When a Cl atom (bonded to Si, and to Rh of the surface; one of 4 alike) of intact adsorbed Si2Cl6 on bare Rh(111) (coverage 1.01 per nm²) is calculated with r2SCAN+rVV10 (remark: at best metastable, as a reacted form is lower), the Cl–Si bond length is 2.07 angstrom, the adsorbate–substrate bond distance d(Cl–Rh) is 2.50 angstrom and the Δz above the uppermost heavy atom of the adsorbate-free surface is 2.5 angstrom.

When S at a substitutional site paired with the Cl interstitial (S_{Si}–Cl_{i}) in diamond cubic Si (Cs-symmetric defect, net charge +1) is calculated with PBEsol at r2SCAN's lattice, the bond length r(Cl–Si) at the defect centre (64-site cell, one-point Brillouin-zone sampling) is 2.089 angstrom and the average S–Si bond length (3 bonds of the defect S, 64-site supercell, single k-point) is 2.326 angstrom.